Sn<sub>2</sub>Hf<sub>4</sub>B<sub>2</sub>C (space group R-3m) was studied in r2SCAN, where its phonon contribution to the resistivity at T = 300 K along the best-conducting axis equals 13.60 micro-ohm cm, its ρ<sub>max</sub>/ρ<sub>min</sub> over crystal directions equals 1.99, its electrical resistivity due to phonon scattering at 77 K, calculated with Ziman's formula and the r2SCAN functional equals 2.45 micro-ohm cm, its temperature coefficient of the phonon-limited resistivity at 300 K in r2SCAN equals 0.389 % per K, its Drude mean free time of electrons at 300 K from the r2SCAN functional equals 12.2 fs and its ħω_p (r²SCAN) equals 4.96 eV.
Within HSE06, Ag<sub>3</sub>Cs<sub>3</sub>As<sub>2</sub> (space group R-3m) is found to have a calculated electronic band gap of 1.96 eV.
Within r2SCAN, PbAg<sub>2</sub>Br<sub>4</sub> (space group I4/mmm) (treated as non-magnetic) is found to have a volume of 29.2 Å³/atom.
Within r2SCAN+rVV10, cubic perovskite CsCaCl3 (space group Pm-3m) is found to have a minimum optical vibrational frequency of 55 cm-1 and a maximum vibrational wavenumber of 330 cm-1.
indium triphosphide (InP<sub>3</sub>) (space group R-3m) was studied in PBEsol, where its λ⟨ω²⟩ equals 193 meV² and its logarithmically averaged phonon energy ħω_log equals 20.4 meV.
Within r2SCAN+rVV10, BiMg<sub>2</sub>I (space group P-3m1) is found to have an electron density-of-states effective mass of 1.29 m0, a lightest principal electron mass of 0.30 m0, a heaviest principal electron mass of 0.56 m0, a vertical energy gap from the conduction band edge to the next band up of 0.42 eV, a m*<sub>DOS</sub>,h of 2.11 m0 and a minimum eigenvalue of the hole effective-mass tensor of 0.49 m0.
HgMg<sub>2</sub>Sr<sub>2</sub> (space group I4/mmm) was studied in r2SCAN, where its volume equals 31.6 Å³/atom.
KBr3 (space group Pnma) was studied in r2SCAN+rVV10, where its pressure derivative of the average refractive index (dn/dP) equals 65.77 10⁻³ per GPa, its max. stress optical coefficient (SOC) equals 84.01 per TPa, its highest AO figure of merit for longitudinal acoustic waves equals 188 10⁻¹⁵ s³/kg and its max. Brillouin FOM (n⁷p²/ρv) equals 2432.9 10⁻⁹ m² s/kg.
Li2PtH2 (space group Immm) was studied in r2SCAN, where its calculated density equals 7.10 g/cm3, its signed distance to the hull of all other phases (positive above) equals -28 meV/atom, its energy of cohesion equals 3.25 eV atom⁻¹ and its electronic density of states at the Fermi level N(E<sub>F</sub>) equals 0.07 per eV per atom.
Within HSE06, Tl<sub>2</sub>MgC<sub>2</sub>O<sub>6</sub> (space group R-3m) is found to have a volume of 15.7 Å³/atom.
Within r2SCAN, HfLiKSe<sub>3</sub> (space group Cmcm) is found to have a total magnetic moment per atom of 0.00 μB per atom.
cubic sodium tungsten bronze (WNaO<sub>3</sub>) was studied in r2SCAN, where its signed spin polarisation of the current (majority +, minority −) equals 0.0 %, its minimum plasma energy ħω_p over all directions equals 5.42 eV, its maximum plasma frequency over all directions equals 5.42 eV, its resistivity–mean free path product equals 13.8 10⁻¹⁶ Ω m², its (ρλ)_min (best transport axis) equals 13.8 10⁻¹⁶ Ω m² and its ρλ along the worst axis equals 13.8 10⁻¹⁶ Ω m².
ordered Mg<sub>0.5</sub>Hg<sub>0.5</sub>Se (space group I-42d) was studied in r2SCAN, where its volume equals 27.8 Å³/atom.
Zr<sub>2</sub>PoO<sub>6</sub> (space group P-31m) was studied in r2SCAN, where its calculated density equals 6.63 g/cm3, its signed distance to the hull of all other phases (positive above) equals 122 meV/atom and its energy of cohesion equals 6.14 eV atom⁻¹.
CaZnSi (space group F-43m) was studied in HSE06, where its volume equals 22.6 Å³/atom.
alpha-lithium ditellurite was studied in r2SCAN+rVV10, where its total magnetic moment per atom equals 0.00 μB per atom.